DFT results

[r²SCAN] LaAgOSe (#129): electrons per atom (filled shells, O 2p) = 4.7, band centre from the valence band top (filled shells, O 2p) = -3.02 eV, electrons per atom (filled shells, Se 4p) = 4.8, band centre from the valence band top (filled shells, Se 4p) = -2.36 eV
[r²SCAN] Ti2GaC (#166): colour CIELAB (L*) = 77, colour CIELAB (a*) = 0.00, colour CIELAB (b*) = 3, colour CIELAB (C*) = 3
[r²SCAN] YSc2HfS6 (R3): states at Fermi level with spin-orbit coupling = 0.49 per eV per atom, cohesive energy with spin-orbit coupling = 5.64 eV/atom
[r²SCAN] HfZrMnIr (#216): calculated band gap = 0.00 eV
[r²SCAN] MgNi7 (#225): log moment slope with log volume = 1.16, hydrostatic bulk modulus = 181 GPa
[r2SCAN+U] AgCuCr2O4 (#187): electron density of states mass = 6.0 m_e, effective density of conduction states at 300 K = 3.7e+20 per cm³, distance to the next conduction band of its spin = 0.00 eV, hole mass = 3.4 m_e, hole density of states mass = 18 m_e, effective density of valence states at 300 K = 1.9e+21 per cm³
[r²SCAN] MgZrO3 (magnesium zirconate) (#148): elastic constant (C11) = 295 GPa, elastic constant (C12) = 138 GPa, elastic constant (C13) = 81.1 GPa, elastic constant (C33) = 234 GPa, elastic constant (C44) = 72.5 GPa, elastic constant (C14) = 11.9 GPa
[HSE06] Cs2Bi2SnS6 (C2/m): calculated band gap = 2.03 eV
[r²SCAN] Sc2ZrAl6 (#191): electrons per atom (filled shells, Sc 3d) = 2.0, band centre from the Fermi level (filled shells, Sc 3d) = -1.87 eV, electrons per atom (filled shells, Zr 4d) = 3.3, band centre from the Fermi level (filled shells, Zr 4d) = -2.25 eV, electrons per atom (filled shells, Al 3p) = 2.3, band centre from the Fermi level (filled shells, Al 3p) = -3.40 eV
[r²SCAN] YFe10Si2 (#71): volume = 12.9 Å³/atom
[r2SCAN+rVV10] Tl3OCl (#194): field gradient Vzz (Cl) = -2.63 ×10²¹ V/m², field gradient's asymmetry (Cl) = 0.00, quadrupole coupling size (Cl) = 5.19 MHz, highest NQR line (Cl) = 2.59 MHz
[r2SCAN+rVV10] C9H12N4O (#4): nearest neighbours (H–O) = 0.98 Å, nearest neighbours (H–N) = 1.02 Å, nearest neighbours (C–H) = 1.08 Å, nearest neighbours (C–N) = 1.32 Å, nearest neighbours (C–C) = 1.39 Å